formula & case & theory & remark & result \\
\hline
isolated Te⁰–La⁰ atom pair & lowest-energy electronic solution found, interaction potential in units of the bare nucleus–nucleus Coulomb energy & scalar-relativistic r2SCAN & not checked against measurements; r2SCAN's free La atom has a configuration that isn't the lowest in CCSD(T) & screening function of the repulsive pair potential at 2 Å 0.000236; screening function of the repulsive pair potential at 2.2 Å -3.49e-05; screening function of the repulsive pair potential at 2.4 Å -0.000187 \\
isolated Zn⁰–Ba⁰ atom pair & lowest-energy electronic solution found, interaction potential in units of the bare nucleus–nucleus Coulomb energy & scalar-relativistic r2SCAN & not checked against measurements & screening function of the repulsive pair potential at 0.3 Å 0.123; screening function of the repulsive pair potential at 0.35 Å 0.0967; screening function of the repulsive pair potential at 0.4 Å 0.0773; screening function of the repulsive pair potential at 0.45 Å 0.0610; screening function of the repulsive pair potential at 0.5 Å 0.0487; screening function of the repulsive pair potential at 0.6 Å 0.0325 \\
an isolated pair of neutral Se and Ru atoms & lowest electronic state found, the interaction energy over the bare nuclei's repulsion & scalar-relativistic r2SCAN & not checked against measurements & screening function of the repulsive pair potential at 1.3 Å 0.00239; screening function of the repulsive pair potential at 1.4 Å 0.00152; screening function of the repulsive pair potential at 1.5 Å 0.000909; screening function of the repulsive pair potential at 1.6 Å 0.000487; screening function of the repulsive pair potential at 1.8 Å -4.2e-05; screening function of the repulsive pair potential at 2 Å -0.000299 \\
isolated Nb⁰–Sn⁰ atom pair & lowest-energy electronic solution found, interaction potential in units of the bare nucleus–nucleus Coulomb energy & scalar-relativistic r2SCAN & not checked against measurements & screening function of the repulsive pair potential at 2.4 Å -0.000134 \\
an isolated pair of neutral C and Hf atoms & lowest electronic state found, the interaction energy over the bare nuclei's repulsion & scalar-relativistic r2SCAN & not checked against measurements; lacks spin-orbit coupling, which matters here & screening function of the repulsive pair potential at 0.8 Å 0.0154; screening function of the repulsive pair potential at 0.9 Å 0.00992; screening function of the repulsive pair potential at 1 Å 0.00629; screening function of the repulsive pair potential at 1.1 Å 0.00379; screening function of the repulsive pair potential at 1.2 Å 0.00209; screening function of the repulsive pair potential at 1.3 Å 0.000897 \\
isolated B⁰–Pd⁰ atom pair & lowest-energy electronic solution found, interaction potential in units of the bare nucleus–nucleus Coulomb energy & scalar-relativistic r2SCAN & not checked against measurements & screening function of the repulsive pair potential at 1.5 Å -0.00140 \\
isolated O⁰–La⁰ atom pair & lowest-energy electronic solution found, interaction potential in units of the bare nucleus–nucleus Coulomb energy & scalar-relativistic r2SCAN & not checked against measurements; r2SCAN's free La atom has a configuration that isn't the lowest in CCSD(T) & screening function of the repulsive pair potential at 0.8 Å 0.0221; screening function of the repulsive pair potential at 0.9 Å 0.0144; screening function of the repulsive pair potential at 1 Å 0.00881; screening function of the repulsive pair potential at 1.1 Å 0.00498; screening function of the repulsive pair potential at 1.2 Å 0.00240; screening function of the repulsive pair potential at 1.3 Å 0.000688 \\
isolated Li⁰–Zn⁰ atom pair & lowest-energy electronic solution found, interaction potential in units of the bare nucleus–nucleus Coulomb energy & scalar-relativistic r2SCAN & not checked against measurements & screening function of the repulsive pair potential at 2.2 Å 0.000251; screening function of the repulsive pair potential at 2.4 Å -0.000200; screening function of the repulsive pair potential at 2.6 Å -0.000448 \\
isolated Pd⁰–Bi⁰ atom pair & lowest-energy electronic solution found, interaction potential in units of the bare nucleus–nucleus Coulomb energy & scalar-relativistic r2SCAN & not checked against measurements; lacks spin-orbit coupling, which matters here & screening function of the repulsive pair potential at 2 Å 4.55e-05; screening function of the repulsive pair potential at 2.2 Å -4.19e-05; screening function of the repulsive pair potential at 2.4 Å -7.65e-05 \\
isolated As⁰–Ba⁰ atom pair & lowest-energy electronic solution found, interaction potential in units of the bare nucleus–nucleus Coulomb energy & scalar-relativistic r2SCAN & not checked against measurements & screening function of the repulsive pair potential at 0.7 Å 0.0233; screening function of the repulsive pair potential at 0.8 Å 0.0161; screening function of the repulsive pair potential at 0.9 Å 0.0113; screening function of the repulsive pair potential at 1 Å 0.00819; screening function of the repulsive pair potential at 1.1 Å 0.00605; screening function of the repulsive pair potential at 1.2 Å 0.00450 \\
isolated Se⁰–Y⁰ atom pair & lowest-energy electronic solution found, interaction potential in units of the bare nucleus–nucleus Coulomb energy & scalar-relativistic r2SCAN & not checked against measurements & screening function of the repulsive pair potential at 2.2 Å -0.000524 \\
isolated Se⁰–Re⁰ atom pair & lowest-energy electronic solution found, interaction potential in units of the bare nucleus–nucleus Coulomb energy & scalar-relativistic r2SCAN & not checked against measurements; lacks spin-orbit coupling, which matters here & screening function of the repulsive pair potential at 1 Å 0.00541; screening function of the repulsive pair potential at 1.1 Å 0.00376; screening function of the repulsive pair potential at 1.2 Å 0.00260; screening function of the repulsive pair potential at 1.3 Å 0.00177; screening function of the repulsive pair potential at 1.4 Å 0.00115; screening function of the repulsive pair potential at 1.5 Å 0.000710 \\
isolated Sc⁰–Ga⁰ atom pair & lowest-energy electronic solution found, interaction potential in units of the bare nucleus–nucleus Coulomb energy & scalar-relativistic r2SCAN & not checked against measurements & screening function of the repulsive pair potential at 1.1 Å 0.00736; screening function of the repulsive pair potential at 1.2 Å 0.00520; screening function of the repulsive pair potential at 1.3 Å 0.00367; screening function of the repulsive pair potential at 1.4 Å 0.00259; screening function of the repulsive pair potential at 1.5 Å 0.00183; screening function of the repulsive pair potential at 1.6 Å 0.00128 \\
isolated Os⁰–Pt⁰ atom pair & lowest-energy electronic solution found, interaction potential in units of the bare nucleus–nucleus Coulomb energy & scalar-relativistic r2SCAN & not checked against measurements; lacks spin-orbit coupling, which matters here & screening function of the repulsive pair potential at 1.1 Å 0.00243; screening function of the repulsive pair potential at 1.2 Å 0.00161; screening function of the repulsive pair potential at 1.3 Å 0.00105; screening function of the repulsive pair potential at 1.4 Å 0.000672; screening function of the repulsive pair potential at 1.5 Å 0.000415; screening function of the repulsive pair potential at 1.6 Å 0.000242 \\
an isolated pair of neutral Ge and As atoms & lowest electronic state found, the interaction energy over the bare nuclei's repulsion & scalar-relativistic r2SCAN & not checked against measurements & screening function of the repulsive pair potential at 2 Å -0.000362 \\
isolated Sr⁰–Pb⁰ atom pair & lowest-energy electronic solution found, interaction potential in units of the bare nucleus–nucleus Coulomb energy & scalar-relativistic r2SCAN & not checked against measurements; lacks spin-orbit coupling, which matters here & screening function of the repulsive pair potential at 1.1 Å 0.00459; screening function of the repulsive pair potential at 1.2 Å 0.00337; screening function of the repulsive pair potential at 1.3 Å 0.00250; screening function of the repulsive pair potential at 1.4 Å 0.00187; screening function of the repulsive pair potential at 1.5 Å 0.00139; screening function of the repulsive pair potential at 1.6 Å 0.00104 \\
isolated He⁰–O⁰ atom pair & lowest-energy electronic solution found, interaction potential in units of the bare nucleus–nucleus Coulomb energy & scalar-relativistic r2SCAN & not checked against measurements & screening function of the repulsive pair potential at 0.05 Å 0.745; screening function of the repulsive pair potential at 0.07 Å 0.673; screening function of the repulsive pair potential at 0.1 Å 0.586; screening function of the repulsive pair potential at 0.125 Å 0.526; screening function of the repulsive pair potential at 0.15 Å 0.472; screening function of the repulsive pair potential at 0.2 Å 0.378 \\
isolated S⁰–Ca⁰ atom pair & lowest-energy electronic solution found, interaction potential in units of the bare nucleus–nucleus Coulomb energy & scalar-relativistic r2SCAN & not checked against measurements & screening function of the repulsive pair potential at 0.15 Å 0.363; screening function of the repulsive pair potential at 0.2 Å 0.278; screening function of the repulsive pair potential at 0.25 Å 0.221; screening function of the repulsive pair potential at 0.3 Å 0.182; screening function of the repulsive pair potential at 0.35 Å 0.147; screening function of the repulsive pair potential at 0.4 Å 0.118 \\
isolated In⁰–Tl⁰ atom pair & lowest-energy electronic solution found, interaction potential in units of the bare nucleus–nucleus Coulomb energy & scalar-relativistic r2SCAN & not checked against measurements; lacks spin-orbit coupling, which matters here & screening function of the repulsive pair potential at 2 Å 0.000127; screening function of the repulsive pair potential at 2.2 Å 2.57e-05; screening function of the repulsive pair potential at 2.4 Å -2.5e-05; screening function of the repulsive pair potential at 2.6 Å -4.83e-05 \\
an isolated pair of neutral Pd and Os atoms & lowest electronic state found, the interaction energy over the bare nuclei's repulsion & scalar-relativistic r2SCAN & not checked against measurements; lacks spin-orbit coupling, which matters here & screening function of the repulsive pair potential at 1.8 Å 7.99e-05; screening function of the repulsive pair potential at 2 Å -5.84e-05; screening function of the repulsive pair potential at 2.2 Å -0.000116 \\
isolated N⁰–W⁰ atom pair & lowest-energy electronic solution found, interaction potential in units of the bare nucleus–nucleus Coulomb energy & scalar-relativistic r2SCAN & not checked against measurements; lacks spin-orbit coupling, which matters here & screening function of the repulsive pair potential at 1.4 Å -0.000567; screening function of the repulsive pair potential at 1.5 Å -0.00103 \\
isolated Cl⁰–Pd⁰ atom pair & lowest-energy electronic solution found, interaction potential in units of the bare nucleus–nucleus Coulomb energy & scalar-relativistic r2SCAN & not checked against measurements & screening function of the repulsive pair potential at 2 Å -0.000493 \\
isolated Ag⁰–Pt⁰ atom pair & lowest-energy electronic solution found, interaction potential in units of the bare nucleus–nucleus Coulomb energy & scalar-relativistic r2SCAN & not checked against measurements; lacks spin-orbit coupling, which matters here & screening function of the repulsive pair potential at 1.1 Å 0.00370; screening function of the repulsive pair potential at 1.2 Å 0.00260; screening function of the repulsive pair potential at 1.3 Å 0.00181; screening function of the repulsive pair potential at 1.4 Å 0.00124; screening function of the repulsive pair potential at 1.5 Å 0.000831; screening function of the repulsive pair potential at 1.6 Å 0.000542 \\
isolated Be⁰–Si⁰ atom pair & lowest-energy electronic solution found, interaction potential in units of the bare nucleus–nucleus Coulomb energy & scalar-relativistic r2SCAN & not checked against measurements & screening function of the repulsive pair potential at 1.2 Å 0.0162; screening function of the repulsive pair potential at 1.3 Å 0.0115; screening function of the repulsive pair potential at 1.4 Å 0.00763; screening function of the repulsive pair potential at 1.5 Å 0.00402; screening function of the repulsive pair potential at 1.6 Å 0.00106; screening function of the repulsive pair potential at 1.8 Å -0.00273 \\
isolated Na⁰–Zr⁰ atom pair & lowest-energy electronic solution found, interaction potential in units of the bare nucleus–nucleus Coulomb energy & scalar-relativistic r2SCAN & not checked against measurements & screening function of the repulsive pair potential at 0.5 Å 0.0719; screening function of the repulsive pair potential at 0.6 Å 0.0485; screening function of the repulsive pair potential at 0.7 Å 0.0329 \\
isolated Cu⁰–Br⁰ atom pair & lowest-energy electronic solution found, interaction potential in units of the bare nucleus–nucleus Coulomb energy & scalar-relativistic r2SCAN & not checked against measurements & screening function of the repulsive pair potential at 0.6 Å 0.0369; screening function of the repulsive pair potential at 0.7 Å 0.0251; screening function of the repulsive pair potential at 0.8 Å 0.0161; screening function of the repulsive pair potential at 0.9 Å 0.0104; screening function of the repulsive pair potential at 1 Å 0.00683; screening function of the repulsive pair potential at 1.1 Å 0.00454 \\
an isolated pair of neutral Tc and Ru atoms & lowest electronic state found, the interaction energy over the bare nuclei's repulsion & scalar-relativistic r2SCAN & not checked against measurements & screening function of the repulsive pair potential at 0.7 Å 0.0235; screening function of the repulsive pair potential at 0.8 Å 0.0156; screening function of the repulsive pair potential at 0.9 Å 0.0102 \\
isolated K⁰–Au⁰ atom pair & lowest-energy electronic solution found, interaction potential in units of the bare nucleus–nucleus Coulomb energy & scalar-relativistic r2SCAN & not checked against measurements & screening function of the repulsive pair potential at 1.3 Å 0.00254; screening function of the repulsive pair potential at 1.4 Å 0.00177; screening function of the repulsive pair potential at 1.5 Å 0.00122; screening function of the repulsive pair potential at 1.6 Å 0.000819; screening function of the repulsive pair potential at 1.8 Å 0.000315; screening function of the repulsive pair potential at 2 Å 3.09e-05 \\
isolated Ar⁰–Xe⁰ atom pair & lowest-energy electronic solution found, interaction potential in units of the bare nucleus–nucleus Coulomb energy & scalar-relativistic r2SCAN & this method missed its lab check on noble gases' repulsion below 80 eV & screening function of the repulsive pair potential at 0.6 Å 0.0432; screening function of the repulsive pair potential at 0.7 Å 0.0306; screening function of the repulsive pair potential at 0.8 Å 0.0228; screening function of the repulsive pair potential at 0.9 Å 0.0174; screening function of the repulsive pair potential at 1 Å 0.0135; screening function of the repulsive pair potential at 1.1 Å 0.0105 \\
an isolated pair of neutral Ge and Ru atoms & lowest electronic state found, the interaction energy over the bare nuclei's repulsion & scalar-relativistic r2SCAN & not checked against measurements & screening function of the repulsive pair potential at 0.3 Å 0.131; screening function of the repulsive pair potential at 0.35 Å 0.102; screening function of the repulsive pair potential at 0.4 Å 0.0810; screening function of the repulsive pair potential at 0.45 Å 0.0658; screening function of the repulsive pair potential at 0.5 Å 0.0529; screening function of the repulsive pair potential at 0.6 Å 0.0333 \\
isolated B⁰–Fe⁰ atom pair & lowest-energy electronic solution found, interaction potential in units of the bare nucleus–nucleus Coulomb energy & scalar-relativistic r2SCAN & not checked against measurements & screening function of the repulsive pair potential at 0.35 Å 0.142; screening function of the repulsive pair potential at 0.4 Å 0.115; screening function of the repulsive pair potential at 0.45 Å 0.0950; screening function of the repulsive pair potential at 0.5 Å 0.0780; screening function of the repulsive pair potential at 0.6 Å 0.0509; screening function of the repulsive pair potential at 0.7 Å 0.0324 \\
isolated Mg⁰–Ge⁰ atom pair & lowest-energy electronic solution found, interaction potential in units of the bare nucleus–nucleus Coulomb energy & scalar-relativistic r2SCAN & not checked against measurements & screening function of the repulsive pair potential at 1.8 Å 0.000817; screening function of the repulsive pair potential at 2 Å 9.94e-05; screening function of the repulsive pair potential at 2.2 Å -0.000315; screening function of the repulsive pair potential at 2.4 Å -0.000523 \\